Calculated properties

platinum palladium antimonide Pt9Pd2Sb in P4/mmm, No. 123, neutral vacant Pt site (site 2 of 4), supercell of 24 atoms by HSE -> density of states within about 0.4 eV of the Fermi level 0.779 states/eV per atom
SrIrNiZn intermetallic in R3m, No. 160, neutral Ni self-interstitial, supercell of 32 atoms by r²SCAN -> density of states within about 0.4 eV of the Fermi level 0.641 states/eV per atom
Pd12In3Sb in P4/mmm, neutral Pd vacancy (site 5 of 5), 32-atom cell by GGA-PBEsol -> density of states within about 0.4 eV of the Fermi level 0.618 states/eV per atom
W4Rh5Zn intermetallic in P4/mmm, No. 123, Ag replacing Rh (site 2 of 3), 10% Ag substitution by r²SCAN -> density of states within about 0.4 eV of the Fermi level 0.529 states/eV per atom
Cu2GeSe3 (copper germanium selenide) in Cm, No. 8, P replacing Ge, on 1 of 5 sublattice sites by BLYP -> density of states within about 0.4 eV of the Fermi level 0.253 states/eV per atom
SrCuO2 in Cmcm, W substituting for Cu, 1 in 8 by HISS (remark: doubtful: the cell isn't fully relaxed) -> density of states within about 0.4 eV of the Fermi level 0.104 states/eV per atom
VW in Pm-3m by MGGAC -> density of states within about 0.4 eV of the Fermi level 0.891 states/eV per atom
strontium gold phosphide SrAuP in Immm, No. 71, S replacing P, on 1 of 8 sublattice sites by GGA-PBEsol -> density of states within about 0.4 eV of the Fermi level 0.187 states/eV per atom
VIr3 intermetallic in Pm-3m, No. 221, Ru replacing Ir, on 1 of 24 sublattice sites by r²SCAN -> density of states within about 0.4 eV of the Fermi level 0.590 states/eV per atom
Mg4Rh2AuCu in R-3m, neutral Rh vacancy, 32-atom cell by r²SCAN -> density of states within about 0.4 eV of the Fermi level 0.380 states/eV per atom
CaPt3B in P4mm, S substituting for B, 1 in 8 by r²SCAN -> density of states within about 0.4 eV of the Fermi level 0.295 states/eV per atom
YZnSn intermetallic in P6_3/mmc, No. 194, In replacing Sn, on 1 of 12 sublattice sites by HSE -> density of states within about 0.4 eV of the Fermi level 0.137 states/eV per atom